Computed values

- HfNi2Si2 (space group I4/mmm), Bi substituting for Si, 1 in 10: DFT-PBE electronic density of states near the Fermi level (within about 0.4 eV) 0.489 states/eV per atom
- orthorhombic Cs2Pb2Cl3I3 (space group Pmmm): DFT (LDA) harmonic average of the effective mass of holes over crystal directions 0.141 m_0
- 4H-SnS2, N_S (site 1 of 2), 1 in 16: PBE+D3(BJ) total magnetic moment per cell 1.002 Bohr magnetons, max. atomic spin moment ms 0.525 Bohr magnetons
- CuBiS2 (space group Pnma): DFT-PBE (remark: doubtful: it includes the strain energy of another functional's geometry) E_form -0.27 eV per atom; vs observed: formation enthalpy = -138.2 kJ/mol (298 K, EMF)
- Li2AgPb, (110) film, about 9 Å thick, with Na for the outermost Pb: DFT (LDA) electronic density of states near the Fermi level (within about 0.2 eV) 0.389 states/eV per atom
- InGaS2 (space group Pmn21), neutral In vacancy, 32-atom cell, from the pure elements: DFT-r2SCAN (remark: doubtful: it includes the strain energy of another functional's geometry) energy of formation 3.53 eV
- monoclinic InGaAlP3 (space group Cm): DFT-PBE (remark: without LO-TO splitting) ω_max(Γ) 412 1/cm
- monoclinic AgSbBr4 (space group P2/m), two-dimensional (2D) nanosheet, 3 layers: DFT (LDA) IP 6.24 eV
- rhombohedral BiSbSeTe2 (space group R3m), two-dimensional (2D) nanosheet, 2 layers: SevenNet-l3i5+D3(BJ) (machine-learned potential) cleavage energy 0.42 J/m2
- tetragonal Na3BiO4 (space group I-42m), (100) surface plane, 7.9 Å film: DFT (LDA) IP 5.84 eV
- trigonal TaSiC2 (space group P3m1): DFT-r2SCAN electronic density of states near the Fermi level (within about 0.4 eV) 0.263 states/eV per atom
- cubic Ni (space group Fm-3m), (111) surface plane, 10.2 Å film: WC magnetization M 0.65 μB per atom
- rhombohedral IrCo6 (space group R-3), (10-11) surface plane, 8.3 Å film: DFT-PBEsol electron work function 4.46 eV
- trigonal NbS2 (space group P-3m1), two-dimensional (2D) nanosheet, 1 layer: MACE-MPA-0 (machine-learned potential) (remark: doubtful: it includes the strain energy of another functional's geometry) E_form -0.98 eV per atom
- lautite (CuAsS) (space group Pnma), (100) surface, 5.6 Å film: DFT-r2SCAN surface formation energy 0.46 J/m2
- orthorhombic Ti3MoCo2 (space group Fmm2): PET-OMat-S (machine-learned potential) volume per atom 14.3 Å³ per atom
- tetragonal InGa2P2Sb (space group I-4m2), (100) surface plane, 4.1 Å film: DFT-PBEsol conduction band minimum below the vacuum level 3.98 eV
- CrB-type NiB, (001) surface plane, 6.0 Å film: r2SCAN+rVV10 (remark: doubtful: it includes the strain energy of another functional's geometry) surface formation energy 3.01 J/m2
- hexagonal Al2SeS (space group P63mc): PET-OMAD-S+D3(BJ) (machine-learned potential) E_form -0.74 eV per atom
- trigonal ScGaAlN3 (space group P3m1), N_i (q = 0), 36-atom cell, from the pure elements: DFT-r2SCAN (remark: doubtful: it includes the strain energy of another functional's geometry) energy of formation 2.25 eV
- cubic Na3In (space group Fm-3m): PET-OMat-S (machine-learned potential) modulus of rigidity (Hill average) 4.47 GPa, E_Hill 12.07 GPa, mixing enthalpy (reference states: Na and In, both in space group Im-3m) -69.96 meV/atom, νH 0.348
- tetragonal GeSc2Te4 (space group I-4m2), (100) surface plane, 14.6 Å film: DFT-HSE06 IP 5.00 eV
- tetragonal CuO (space group P42/mmc), N_O, 6.25% N: DFT-PBE unit-cell parameter a 2.944 angstrom, length of lattice vector c 5.150 angstrom, average bond length at the dopant site (4 nearest neighbors) 1.913 angstrom, change in average atomic volume -0.478 %
- shcherbinaite (V2O5), two-dimensional (2D) nanosheet, 1 layer: DFT (LDA) IP 9.09 eV